Calculations on an O atom (bonded to 2 In and 1 Ga at 1.82 to 2.15 Å) in a-InGaZnO4 at a low density of 4.75 g/cm³ (pristine structure from quench run 4) with LAK on r2SCAN geometries (remark: such values missed their lab check; a learned potential made the glass) yield a ¹⁷O QCC (C_Q) of 4.55 MHz.